DFT results

Formula; Space group; Case; expt.; Functional; Calculated lowest direct bandgap [eV]
orthorhombic HgZn2S2Se; Imm2; -; -; HSE06@PBE; 1.563
cerussite (PbCO3); Pnma; (010) surface, 7.9 Å film; bulk PbCO3 (Pnma): band gap 4.4 eV; SCAN; 3.905